{"compound": "Ba2CaAl2P4", "space_group": "C2/m", "method": "r²SCAN", "remark": "doubtful", "directional harmonic mean hole mass ⟨1/mh*⟩⁻¹ [mₑ]": 0.791}
{"compound": "Ge4SSe3", "space_group": "Cmc21", "system": "sheet, 2 layers", "method": "LDA", "directional harmonic mean hole mass ⟨1/mh*⟩⁻¹ [mₑ]": 0.279}
{"compound": "MgSe₄TeZn₄", "space_group": "No. 44", "method": "r²SCAN+D4", "directional harmonic mean hole mass ⟨1/mh*⟩⁻¹ [mₑ]": 0.362}
{"compound": "Ge3AsP2", "space_group": "C2/m", "system": "sheet, 1 layer", "method": "LDA", "directional harmonic mean hole mass ⟨1/mh*⟩⁻¹ [mₑ]": 1.175}